DFT results

Li5Hg [No. 187]
functional: r2SCAN meta-GGA
formation energy: -0.09 eV/atom

AlBN2 [No. 160]
functional: DFT-LDA
formation energy: -1.54 eV/atom

Zn2CdS2Te [No. 156]
functional: PET-OMat-S (machine-learned potential)
formation energy: -0.58 eV/atom

SnTiSe4 [No. 10]
functional: r2SCAN meta-GGA
remark: doubtful: it includes the strain energy of another functional's geometry
formation energy: -0.79 eV/atom